- InGaZnO$_4$ in a low-density amorphous state at 4.75 g/cm³, O atom (bonded to 3 In and 1 Zn; to 2 In and 1 Zn without the defect; 3.85 Å from the defect) at interstitial H (charge -1; as a hydroxyl; nearest metals Zn at 2.4 Å, In at 2.6 Å, In at 2.6 Å, In at 2.9 Å and Zn at 3.2 Å): LAK on r²SCAN geometries (remark: such values missed their lab check; a learned potential made the glass; it may ionize in a larger cell; metals trap two of the electrons, and in HSE06 such forms are almost never as stable as charge +1) ¹⁷O quadrupole coupling constant (C_Q) -2.42 MHz